Computed values

CaY₂Pd(110) surface in P4/mmm, 7.5 Å film; hybrid DFT (HSE06); workfunction 2.97 eV
Ti₅In, (010)-oriented film, about 12 Å thick, with Sc for the outermost Ti; DFT (r2SCAN) (remark: doubtful); workfunction 3.83 eV
Ti₂Ru₃Ni₂Al₃(110) surface in C2/m, 8.0 Å film; r2SCAN+rVV10; workfunction 4.53 eV
WMn₂Ga(110) surface in P4/mmm, 4.2 Å film; hybrid DFT (HSE06) (remark: doubtful); workfunction 4.74 eV
NiAgZn₄(100) surface in C2/m, 4.3 Å film; r2SCAN+rVV10; workfunction 3.86 eV
Y₅SnSe₄(100) surface in I4/m, 9.2 Å film; HISS; workfunction 2.80 eV
Hf2CuZn6 in P-3m1, (0001) surface, 11.1 Å film; HSE12s; workfunction 4.42 eV
PtCu₄Ga(11-20) surface in P-3m1, 6.2 Å film; SG4; workfunction 4.77 eV
CaBi, (10-10)-oriented film, about 13 Å thick, with Mg for the outermost Ca; DFT (PBEsol); workfunction 4.35 eV
Ca₃Mg₂Zn₂, (100)-oriented film, about 11 Å thick (on the ordered crystal's own axes), with In for the outermost Mg; hybrid DFT (HSE06); workfunction 3.48 eV
Y₂ZrRh₃(10-10) surface in P-3m1, 16.3 Å film; hybrid DFT (HSE06); workfunction 2.86 eV
Ta5Rh4Pd in P4/mmm, (110) surface, 8.0 Å film; DFT (r2SCAN); workfunction 4.41 eV
La₆AgIn₅(010) surface in Cmmm, 8.2 Å film; vdW-DF; workfunction 2.88 eV
Sc₃NiAl₃Si₂(10-10) surface in P-62m, 5.7 Å film; vdW-DF2; workfunction 3.94 eV
D019 Ti₃Sn(10-10) surface in P6₃/mmc, 5.1 Å film; BEEF-vdW; workfunction 4.55 eV
Fe₂AlSi(110) surface in P4/mmm, 15.7 Å film; DFT (LDA); workfunction 4.93 eV
TaW6, (10-10) film, about 10 Å thick ({541} on the underlying cubic axes), with Mo for the outermost W; EV93; workfunction 3.89 eV
YZrCo₂(110) surface in P4/mmm, 4.5 Å film; DFT (PBEsol); workfunction 3.34 eV
PtCu₃(0001) surface in P6₃/mmc, 4.2 Å film; DFT (r2SCAN); workfunction 5.09 eV
Sc₄Ru₃Si, (110)-oriented film, about 9 Å thick (on the ordered crystal's own axes); hybrid DFT (HSE06); workfunction 4.04 eV
Ca2Pd2Ge in C2/c, (100) surface, 9.4 Å film; DFT (r2SCAN); workfunction 2.94 eV
VMo(110) surface in Pm-3m, 6.4 Å film; DFT (LDA); workfunction 4.60 eV
Pt₂Sn₅(10-11) surface in R-3m, 3.9 Å film; DFT (r2SCAN); workfunction 4.40 eV
HfTi2Se, (110) film, about 10 Å thick (on the ordered crystal's own axes), with Mn for the outermost Ti; DFT (r2SCAN) (remark: doubtful); workfunction 3.94 eV